crystal & symmetry & case & functional & result \\
\hline
BaPb2Co3Ge3O12 & P63 & - & r2SCAN+U & density 5.76 g cm⁻³ \\
sapphire (Al2O3) & - & - & G0W0 from r2SCAN & calculated direct QP gap (G₀W₀+SOC) 9.70 eV; calculated direct QP gap minus fundamental QP gap (G_0W_0, SOC included) 0.00 eV \\
YC & C2/m & - & r2SCAN & magnetization M 0.00 Bohr magnetons per atom \\
TlNbSe3 & P21/c & temperature: 600, bands: hse06, carriers: electrons, doping: 19 & perturbation theory (r2SCAN) & ε_∞ (AMSET input) 14.1 \\